First-principles data

According to HSE06, hafnium tin vanadium oxide (Hf2SnVO8) (Cmm2) has a CBM effective mass of 3.60 m0.

According to optB88-vdW, LaGaSe2 (P21) has a CBM effective mass of 0.39 m0.

At the r2SCAN+rVV10 level, lanthanum lutetium indium fluoride (LaLuInF7) (Amm2) shows a CBM effective mass of 1.04 m0.

According to r2SCAN, rubidium mercury zinc fluoride (Rb2HgZnF6) (Fm-3m) has a CBM effective mass of 0.46 m0.